Simulation summary

Task: estimate the DFT-PBEsol result for RbGaH [#166].
Answer: single-crystal elastic constant C44 7.80 GPa, ν_VRH 0.222, v_L (polycrystal) 2.920 km s⁻¹, transverse elastic wave velocity in the polycrystal 1.746 km s⁻¹ and θ_D^el 201.6 K

Q: What does DFT-HSE06 give for AgRhPbS4 [#74]?
A: The theoretical band gap is 0.79 eV.

Q: What does DD-RSH-CAM give for Ta3NbN4O4 [#1]?
A: The theoretical band gap is 3.26 eV.

Task: estimate the DFT (LDA) result for MgTlSb [#129].
Answer: E_form -0.23 eV/atom

Task: estimate the DFT (LDA) result for Sc2Ru3Ir [#166] (remark: doubtful: it includes the strain energy of another functional's geometry).
Answer: E_form -0.45 eV/atom

Q: What does DFT-HSE06 give for KNaMg2As2 [P4mm]?
A: The theoretical band gap is 1.65 eV.

Q: What does DFT-PBEsol give for Li2LuO6I [#148] (at a pressure of 8 GPa)?
A: The volume per atom is 10.6 Å³/atom.

Q: What does DFT-PBEsol give for Ti4CoPd [#123]?
A: The E_form is -0.38 eV/atom.

Q: What does DFT-PBEsol give for ScInAl2O6 [#164]?
A: The volume per atom is 10.6 Å³/atom.

Q: What does DFT (LDA) give for CsK2InCl6 [#146] (-2% equibiaxial strain in (0001))?
A: The elastic strain energy is 2.223 meV/atom and the mean in-plane stress σ_∥ (positive = tensile) is -0.564 GPa.

Task: estimate the MACE-MPA-0 (machine-learned potential) result for NiB4 [#166] (+2% equibiaxial strain in (0001)).
Answer: volume per atom 7.6 Å³/atom

Q: What does DFT-r2SCAN give for Pd2AgAs [#225] (at the lattice parameters of Pd2AgSb)?
A: The mean nearest-neighbour distance is 2.813 Å and the average distance from the As site to its 8 nearest neighbors is 2.813 Å.

Q: What does DFT-r2SCAN give for Fe8B3C [#89] (remark: doubtful; without LO-TO splitting)?
A: The top zone-centre optical mode is 579 cm-1.

Task: estimate the DFT-r2SCAN result for InAlTe3 [Cmc21] (remark: doubtful: it includes the strain energy of another functional's geometry).
Answer: E_form -0.47 eV/atom

Q: What does DFT-r2SCAN give for Cd6SeTe5 [#25]?
A: The lowest zone-center optical phonon frequency (negative if imaginary) is 25.96 cm-1, the direction-averaged lattice contribution to the thermal conductivity at 300 K is 4.220 W/(m K) and the mean phonon thermal conductivity κ_ph at 300 K, excluding phonon-isotope scattering is 4.268 W/(m K).

Q: What does DFT-r2SCAN give for TaNbAl [#107]?
A: The volume per atom is 17.4 Å³/atom.

Q: What does DFT-PBEsol give for MgHg2Zn2S5 [Imm2]?
A: The volume per atom is 22.2 Å³/atom.

Task: estimate the r²SCAN+D3(BJ) result for CsYHgBr6 [#149].
Answer: lowest zone-center optical phonon frequency (negative if imaginary) 24.45 cm-1, mean electronic dielectric constant ε_∞ 3.103, directionally averaged long-wavelength refractive index 1.762 and birefringence Δn (n_e − n_o) -0.157

Task: estimate the DFT-PBEsol result for MoSi5Ge6 [#156].
Answer: volume per atom 21.4 Å³/atom

Task: estimate the DFT-r2SCAN result for Mg2SiGeN4 [Pc].
Answer: ρ 3.821 g/cm³, mean nearest-neighbour distance 1.839 Å, a 5.079 Å, cell length b 5.384 Å, lattice parameter c 8.260 Å and ∠(a, c) of the conventional cell 127.8 °

Q: What does vdW-DF3-opt2 give for YSbV2O8 [I-4m2]?
A: The volume per atom is 13.5 Å³/atom.

Q: What does DFT-PBEsol give for MgSrRh4 [#216]?
A: The isotropically averaged Drude plasma energy is 4.531 eV, the orientation-averaged ρλ product is 9.153 10⁻¹⁶ Ω m², the ν_VRH is 0.376, the v_L (polycrystal) is 4.808 km s⁻¹, the transverse elastic wave velocity in the polycrystal is 2.146 km s⁻¹ and the θ_D^el is 279.6 K.

Task: estimate the r²SCAN+D3(BJ)-ATM result for CdZrZnSn [Pmmm].
Answer: theoretical band gap 0.00 eV

Task: estimate the DFT-HSE06 result for V2Mo [#164].
Answer: electronic density of states near the Fermi level (within about 0.2 eV) 0.789 states/eV per atom and average electron speed at the Fermi level 4.268 10⁵ m/s